monoclinic ZrO2 in P21/c, S on O's site, charge +1, spin 1/2, on the O site with 3 Zr at a mean 2.09 Å, about C1 symmetry, nucleus: S with 2 O at 2.34 to 2.60 Å and 4 Zr at 2.45 to 2.94 Å, part of the defect and with the most spin by HSE06 (remark: this charge is never the stable one; the isotropic part lacks core polarization) => principal ³³S hyperfine value (smallest in size) -30.4 MHz, principal ³³S hyperfine value (middle in size) -31.0 MHz, principal ³³S hyperfine value (largest in size) 145 MHz